crystal; symmetry; case; theory; remark; result
Sc4Ag2CuAl; #166; neutral silver on the scandium site (8-fold site), relative to the pure elements, supercell of 32 atoms; WC; doubtful: it includes the strain energy of another functional's geometry; energy of formation 0.84 eV
Pb2AuI7 (100); #2; 17.3-Å-thick slab; PBEsol+D3(BJ); -; ionization potential 5.62 eV
Pd2Ge; #157; vanadium on the palladium site (11-fold site), 1 out of 18; r2SCAN meta-GGA; -; energy of substitution 0.82 eV
BaMnCO3F2; #176; neutral barium vacancy, calculated in a cell of 48 atoms; r2SCAN meta-GGA; -; "mean outward displacement of first-shell atoms from the defect site 0.159 angstrom; maximum host-atom displacement 0.194 angstrom"